Xe (Fm3̄m) by DFT (LDA) → hole mass (harmonic mean over directions) 1.004 m_e
SnReSe₄ (C2/m) by DFT (r2SCAN) → density of states within about 0.2 eV of the Fermi level 0.415 states/eV per atom, spin polarisation near the Fermi level 36.25 %, largest spin moment on one atom 1.867 μB
CaAuBi (P6₃mc), under biaxial strain of +3% in the (0001) plane, other dimensions fixed by DFT (PBEsol) → reflectance at 589 nm 56.25 %, refractive index at 589 nm 4.554, extinction coefficient at 589 nm 3.285, refractive index at 193 nm 0.938, extinction coefficient at 193 nm 1.915
ScVSb (I4/mmm) by PET-MAD-S 1.6 (machine-learned potential) → shear modulus (Hill average) 40.96 GPa, Young's modulus (Hill average) 106.2 GPa, elastic constant C11 115.1 GPa, elastic constant C12 79.40 GPa, elastic constant C13 57.70 GPa, elastic constant C33 166.6 GPa
TiPtO₄ (P4̄2₁m) by DFT (PBEsol) → density 7.990 g/cm³, mean distance to the nearest neighbour 1.941 Å
ZrCrSb (Pnma), +0.8% [010] uniaxial strain by SevenNet-l3i5 (machine-learned potential) → volume 19 Å³/atom
La₄Co₂ZnCd₂ (Pm), under biaxial strain of +3% in the (001) plane, other dimensions fixed by WC → density of states within about 0.2 eV of the Fermi level 0.899 states/eV per atom
HfNbSi2C4 (P3m1) by PET-OMat-S (machine-learned potential) → formation energy 0.0 eV/atom
TiV₄Cr (F4̄3m) by PET-OMat-S (machine-learned potential) (remark: without LO-TO splitting) → highest zone-center phonon 393 cm-1
CrMo₂C₂ (R3̄m) by SevenNet-l3i5 (machine-learned potential) (remark: without LO-TO splitting) → highest zone-center phonon 609 cm-1
Mg2CdHgTe4 (I-4), -1.5% biaxial strain in the (001) plane by DFT (r2SCAN) → volume 34 Å³/atom
Hg₃TeSe₂ (Cmc2₁), -3% [001] uniaxial strain, lateral dimensions fixed by DFT (r2SCAN) → mean distance to the nearest neighbour 2.687 Å, shortest distance from Se to its first shell of neighbours 2.663 Å, longest distance from Se to its first shell of neighbours 2.669 Å
Y₃AlO₆ (R3), at 3 gigapascals by DFT (PBEsol) → static dielectric constant 16
Zn₃TlInSe₆ (R3) by DFT (r2SCAN) → electron effective mass 0.12 m_e
Sr₂TeSeV₄O₁₆ (C2/m), at 4.5 gigapascals by DFT (r2SCAN) → theoretical band gap 1.4 eV
demicheleite-(Br) (BiSBr), (010) in-plane biaxial strain of +3.6% by GLLB-SC → hole mass (harmonic mean over directions) 1.188 m_e